Simulation summary

Within HSEsol, a sheet of MoTe2 (bilayer, 180° twist, Te on top of Te) is found to have a theoretical minimum direct band gap of 1.654 eV.
Within SevenNet-l3i5+D3(BJ) (machine-learned potential), HfO8SnTiZr (space group C222) ((2+2) SL) is found to have a bulk modulus B_0 of 175 GPa.
CoMnNiPd (space group Pmmm) was studied in DFT-PBE (remark: doubtful: it includes the strain energy of another functional's geometry), where its formation energy equals 0.01 eV/atom.
Within DFT-PBEsol, HgNb3 (space group Pm-3n) is found to have a crystal density of 11.14 g/cm³, a mean NN distance of 2.691 Å, a lattice parameter a of 5.229 Å and a Nb–neighbour distance averaged over the 14 closest atoms of 3.038 Å.
Within DFT-PBEsol, ordered CdS0.25Se0.5Te0.25 (space group Pmmm) is found to have a formation energy of -0.41 eV/atom.
Within r²SCAN+D3(BJ), a sheet of ordered In0.5Ga0.5Te (double layer, interlayer rotation 180°, Te at the In top site) (remark: doubtful) is found to have an electron affinity χ of 4.17 eV.
MoSeTe (space group R3m) was studied in LAK, where its directional harmonic mean hole mass ⟨1/m_h*⟩⁻¹ equals 0.966 m₀.
Within DFT-r2SCAN, In4AsPSb2 (space group Pc) (2 + 2 superlattice) is found to have a formation energy of -0.27 eV/atom.
Within PBE+D3(BJ), a sheet of Se2Ti (180°-twisted bilayer with Se directly above non-interfacial Se) is found to have a DOS within ~0.2 eV of E_F of 0.301 states/eV per atom and an interlayer binding energy E_b of the two sheets of 0.485 J m-2.
ordered Hf0.5Ti0.5N (space group C2/m) was studied in DFT-PBE, where its cell volume per atom equals 10.8 Å³ per atom.
2H-AlAuO2 (space group P63/mmc) was studied in rev-vdW-DF2, where its theoretical bandgap energy equals 0.65 eV.
Within PBE+D3(BJ), a sheet of MoSTe (parallel-stacked bilayer with S in the hollow position) is found to have a lattice parameter a of 3.321 Å, a mean NN distance of 2.516 Å, an out-of-plane distance between the outermost atoms of 9.865 Å and an interlayer separation d (center to center) of 6.480 Å.
Within PET-MAD-S 1.6 (machine-learned potential), C2Ge2NbSiSn2 (space group P3m1) ((1+1) SL) is found to have a bulk modulus B_0 of 92 GPa.
ordered K0.5Li0.5Ta0.5Nb0.5O3 (space group R3) ((2+2) SL) was studied in HSE06@PBE, where its theoretical bandgap energy equals 4.60 eV.
AgBiLi2 (space group F-43m) was studied in PET-OMAD-S (machine-learned potential), where its formation energy equals -0.38 eV/atom.
A sheet of ordered GaSe0.5S0.5 was studied in HSE06@PBE (remark: doubtful), where its electron affinity χ equals 3.30 eV.
C2CrTaTi2 (space group P63/mmc) was studied in PET-OMat-S (machine-learned potential), where its bulk modulus B_0 equals 234 GPa.
Within TPSS, B2CoFe (space group Pmn21) is found to have a magnetization M of 0.28 μB/atom.
Within DFT-PBE, CCo2FeSn (space group P4/mmm) is found to have a magnetization M of 0.48 μB/atom.
MnNiSi (space group P63/mmc) was studied in DFT-r2SCAN, where its DOS within ~0.4 eV of E_F equals 0.512 states/eV per atom, its spin polarisation in the vicinity of the Fermi level equals -15.68 % and its max. atomic spin moment m_s equals 2.861 Bohr magnetons.
MoS4Ti (space group P-6m2) was studied in GFN1-xTB (tight binding) (remark: doubtful: it relaxed to a cell whose proportions differ from the given one's by over 8%), where its polycrystalline shear modulus in the Voigt-Reuss-Hill approximation equals 18.26 GPa, its aggregate Young's modulus Y (VRH) equals 49.27 GPa, its c11 equals 138.6 GPa, its c12 equals 49.45 GPa, its c13 equals 15.44 GPa and its c33 equals 81.67 GPa.
Within SevenNet-0 (machine-learned potential), KInOSe (space group Pmm2) is found to have a formation energy of -1.11 eV/atom.
Within PET-OMat-S (machine-learned potential), CaIn2 (space group Fd-3m) is found to have a cell volume per atom of 28.1 Å³ per atom.
Within DFT-PBEsol, MoNi6Sn (space group P21/m) ((2+2) SL) is found to have a crystal density of 9.872 g/cm³, a mean NN distance of 2.484 Å, a lattice parameter a of 4.449 Å, a unit-cell edge length b of 4.183 Å, a unit-cell parameter c of 10.25 Å and a conventional unit cell angle β of 90.33 degrees.
A sheet of ordered InTe0.5Se0.5 was studied in PBE+D3(BJ) (remark: doubtful), where its electron affinity χ equals 4.12 eV.
Al2LaO6Sb (space group P4/mmm) ((1+1) SL) was studied in MACE-MPA-0 (machine-learned potential), where its formation energy equals -2.72 eV/atom.
Within rev-vdW-DF2, ordered SnS0.25Se0.25Te0.5 (space group Pm) is found to have a directional harmonic mean hole mass ⟨1/m_h*⟩⁻¹ of 0.181 m₀.
Within DFT-PBE, ordered Al0.5Ga0.5P0.5As0.5 (space group R3m) is found to have a cell volume per atom of 22.2 Å³ per atom.
Within DFT-PBE, ordered InAl0.5Ga0.5O3 (space group R3) ((1+1) SL) is found to have a polycrystalline shear modulus in the Voigt-Reuss-Hill approximation of 79.14 GPa, an aggregate Young's modulus Y (VRH) of 204.2 GPa, a frequency of the highest optical mode at Γ in the computed cell of 629.1 cm^-1, a Poisson's ratio (Voigt–Reuss–Hill average) of 0.290, a polycrystalline longitudinal sound velocity of 6.492 km/s and a transverse elastic wave velocity in the polycrystal of 3.529 km/s.
Within DFT (LDA), a sheet of Se2W (2L, θ = 180°, Se-over-hollow registry) is found to have an ionization potential (IP) of 5.29 eV.
A sheet of HfSTe (two layers, turned 180°, Te over S) was studied in PBE+D3(BJ), where its DOS within ~0.2 eV of E_F equals 0.217 states/eV per atom and its interlayer binding energy E_b of the two sheets equals 0.280 J m-2.
A sheet of Se2SnZn (bilayer, 0° twist, Se atop Se) was studied in HSE03, where its theoretical minimum direct band gap equals 1.167 eV.